{"formula": "BiSn2Co3VTaTi", "sg": "Cm", "xc": "DFT-r2SCAN", "ΔE_f [eV per atom]": -0.18}
{"formula": "Be4Zn3O7", "sg": "P21", "xc": "a fit to the RPA's screening (on r²SCAN's bands)", "reciprocal screening length [Å⁻¹]": 1.47}
{"formula": "HfAu2MgO4", "sg": "P2/m", "xc": "DFT-r2SCAN", "ΔE_f [eV per atom]": -2.13}
{"formula": "ZrBaP2", "sg": "P63/mmc", "xc": "DFT-r2SCAN", "shear modulus μ [GPa]": 45, "elastic modulus (E) [GPa]": 113}
{"formula": "GdIn3Ga8F36", "sg": "P321", "xc": "DFT-r2SCAN", "shear modulus μ [GPa]": 33, "elastic modulus (E) [GPa]": 72}
{"formula": "Al2Si34C35O", "sg": "Amm2", "xc": "HSEsol", "ΔE_f [eV per atom]": -0.35}
{"formula": "MgScInS4", "sg": "P4122", "case": "(110) surface", "xc": "r²SCAN+rVV10", "E_surf [J/m2]": 0.69}
{"formula": "Pd4InAl", "sg": "P4/nmm", "case": "(001) surface", "xc": "DFT-r2SCAN", "remark": "on the Pd side of (001), next to Pd", "E_a(H2(g) dissociative adsorption, r2SCAN) [eV]": 0.28, "r2SCAN final-state (FS) energy of H2 split into neighbouring adsorbates [eV]": -0.26, "E_TS for H2 dissociation in r2SCAN [eV]": 0.28}
{"formula": "GaBe2PN4", "sg": "I-4", "xc": "DD-r²SCANH with spin-orbit coupling", "excess of the smallest direct bandgap over the fundamental bandgap at the DD-r2SCANH level [eV]": 0.04}
{"formula": "Ti2MnO6", "sg": "P21/c", "xc": "DFT-r2SCAN", "shear modulus μ [GPa]": 120, "elastic modulus (E) [GPa]": 307}
{"formula": "GeMoO4", "sg": "P21/c", "xc": "r²SCAN+U", "largest local moment [μB]": 1.13, "μ_0M [T]": 0.00, "FM stabilisation energy against the most favourable competing order [meV per magnetic atom]": -5}
{"formula": "GeSb2Br2", "sg": "P-3m1", "case": "(10-13) slab", "xc": "r²SCAN+rVV10", "E_surf [J/m2]": 0.33}